DFT results

La4NbN5 in I4 was studied in r²SCAN, where its number of 5d electrons per lanthanum atom in filled states equals 1.6, its occupied La 5d band center relative to the Fermi level equals -2.99 eV, its number of 4f electrons per lanthanum atom in filled states equals 0.2, its occupied La 4f band center relative to the Fermi level equals -2.72 eV, its number of 4d electrons per niobium atom in filled states equals 3.0 and its occupied Nb 4d band center relative to the Fermi level equals -4.29 eV. K3Fe(CN)6 in P21/c was studied in r²SCAN, where its number of 3p electrons per potassium atom in filled states equals 6.0, its occupied K 3p band centre relative to the VBM equals -11.80 eV, its number of 3d electrons per iron atom in filled states equals 6.6, its occupied Fe 3d band centre relative to the VBM equals -2.14 eV, its number of 2p electrons per carbon atom in filled states equals 2.5 and its occupied C 2p band centre relative to the VBM equals -3.37 eV. Within r²SCAN, ZnPtTeO6 in P-31c is found to have a number of 5p electrons per tellurium atom in filled states of 1.2, an occupied Te 5p band centre relative to the VBM of -6.29 eV, a number of 2p electrons per oxygen atom in filled states of 5.0 and an occupied O 2p band centre relative to the VBM of -3.64 eV. Within r2SCAN+rVV10, monoclinic CoCrTe2 in P21/c, no. 14 is found to have a number of 3d electrons per cobalt atom in filled states of 7.8, an occupied Co 3d band center relative to the Fermi level of -2.64 eV, a number of 3d electrons per chromium atom in filled states of 5.0, an occupied Cr 3d band center relative to the Fermi level of -2.08 eV, a number of 5s electrons per tellurium atom in filled states of 1.8 and an occupied Te 5s band center relative to the Fermi level of -11.57 eV. orthorhombic K3Zn(NO3)Cl4 in Pnma, no. 62 was studied in r²SCAN, where its number of 3p electrons per potassium atom in filled states equals 6.0, its occupied K 3p band centre relative to the VBM equals -11.68 eV, its number of 3d electrons per zinc atom in filled states equals 10, its occupied Zn 3d band centre relative to the VBM equals -5.29 eV, its number of 2p electrons per nitrogen atom in filled states equals 1.8 and its occupied N 2p band centre relative to the VBM equals -7.69 eV. Within r2SCAN+rVV10, monoclinic AgBi(IO3)4 in Cc, no. 9 is found to have a number of 5p electrons per iodine atom in filled states of 2.2, an occupied I 5p band centre relative to the VBM of -5.96 eV, a number of 2p electrons per oxygen atom in filled states of 4.9 and an occupied O 2p band centre relative to the VBM of -3.34 eV. orthorhombic MnFeAlB2 in Amm2, no. 38 was studied in r²SCAN, where its number of 3d electrons per manganese atom in filled states equals 6.0, its occupied Mn 3d band center relative to the Fermi level equals -2.44 eV, its number of 3d electrons per iron atom in filled states equals 6.9, its occupied Fe 3d band center relative to the Fermi level equals -2.77 eV, its number of 3p electrons per aluminum atom in filled states equals 2.2 and its occupied Al 3p band center relative to the Fermi level equals -4.72 eV. Within r²SCAN, orthorhombic LaCuZn2Ga in Imm2, no. 44 is found to have a number of 3d electrons per zinc atom in filled states of 9.9, an occupied Zn 3d band center relative to the Fermi level of -7.28 eV, a number of 4s electrons per gallium atom in filled states of 1.4, an occupied Ga 4s band center relative to the Fermi level of -6.24 eV, a number of 4p electrons per gallium atom in filled states of 2.9 and an occupied Ga 4p band center relative to the Fermi level of -2.43 eV. tetragonal Rb2BaOsO4 in I-4, no. 82 was studied in r²SCAN, where its number of 4p electrons per rubidium atom in filled states equals 5.9, its occupied Rb 4p band centre relative to the VBM equals -11.13 eV, its number of 5p electrons per barium atom in filled states equals 5.9, its occupied Ba 5p band centre relative to the VBM equals -13.25 eV, its number of 5d electrons per osmium atom in filled states equals 5.6 and its occupied Os 5d band centre relative to the VBM equals -3.69 eV. monoclinic Cr2Ni5Rh2 in C2/m, no. 12 was studied in r²SCAN, where its number of 3d electrons per chromium atom in filled states equals 5.0, its occupied Cr 3d band center relative to the Fermi level equals -2.34 eV, its number of 3d electrons per nickel atom in filled states equals 8.8, its occupied Ni 3d band center relative to the Fermi level equals -2.00 eV, its number of 4d electrons per rhodium atom in filled states equals 8.3 and its occupied Rh 4d band center relative to the Fermi level equals -3.19 eV. Within r2SCAN+rVV10, P2Te4O13 in P21/c is found to have a number of 3p electrons per phosphorus atom in filled states of 1.0, an occupied P 3p band centre relative to the VBM of -5.60 eV, a number of 5s electrons per tellurium atom in filled states of 1.5, an occupied Te 5s band centre relative to the VBM of -8.50 eV, a number of 5p electrons per tellurium atom in filled states of 1.8 and an occupied Te 5p band centre relative to the VBM of -5.08 eV. orthorhombic BaRhGe2 in Cmcm, no. 63 was studied in r²SCAN, where its number of 5p electrons per barium atom in filled states equals 6.0, its occupied Ba 5p band center relative to the Fermi level equals -13.15 eV, its number of 4d electrons per rhodium atom in filled states equals 8.5, its occupied Rh 4d band center relative to the Fermi level equals -2.43 eV, its number of 4s electrons per germanium atom in filled states equals 1.6 and its occupied Ge 4s band center relative to the Fermi level equals -8.43 eV. tetragonal TiPd3In2 in P4/mmm, no. 123 was studied in r²SCAN, where its number of 3d electrons per titanium atom in filled states equals 2.7, its occupied Ti 3d band center relative to the Fermi level equals -2.41 eV, its number of 4d electrons per palladium atom in filled states equals 9.3, its occupied Pd 4d band center relative to the Fermi level equals -3.60 eV, its number of 5s electrons per indium atom in filled states equals 1.0 and its occupied In 5s band center relative to the Fermi level equals -6.52 eV. paracelsian-type SrGa2Si2O8 was studied in r²SCAN, where its number of 4s electrons per gallium atom in filled states equals 0.5, its occupied Ga 4s band centre relative to the VBM equals -5.97 eV, its number of 4p electrons per gallium atom in filled states equals 0.8, its occupied Ga 4p band centre relative to the VBM equals -3.48 eV, its number of 3p electrons per silicon atom in filled states equals 0.9 and its occupied Si 3p band centre relative to the VBM equals -3.63 eV. tetragonal Cu7GaSi2 in I4/mmm, no. 139 was studied in r²SCAN, where its number of 3p electrons per silicon atom in filled states equals 3.5 and its occupied Si 3p band center relative to the Fermi level equals -3.98 eV. monoclinic BaYBO4 in P21/m, no. 11 was studied in r²SCAN, where its number of 5p electrons per barium atom in filled states equals 5.9, its occupied Ba 5p band centre relative to the VBM equals -10.74 eV, its number of 4d electrons per yttrium atom in filled states equals 1.2, its occupied Y 4d band centre relative to the VBM equals -2.45 eV, its number of 2p electrons per boron atom in filled states equals 1.0 and its occupied B 2p band centre relative to the VBM equals -4.17 eV.